{"compound": "P guest atoms at the symmetric (10-11)[1-210] tilt boundary of hcp Ru", "system": "substituting for Ru, 7.6 solute atoms per nm²", "method": "r2SCAN meta-GGA", "shortest P-Ru distance [Å]": 2.42, "shortest P-P distance [Å]": 2.70, "Bader charge of the P solute [e]": -0.21, "expansion normal to the boundary, relative to the clean one [Å]": -0.30}
{"compound": "substitutional P on Al sites at the Σ3 (111)[1-10] STGB in CsCl-structured RuAl", "system": "3.24 solute atoms per nm²", "method": "r2SCAN meta-GGA", "shortest P-Ru distance [Å]": 2.33, "Bader charge of the P solute [e]": -0.28, "expansion normal to the boundary, relative to the clean one [Å]": 0.02}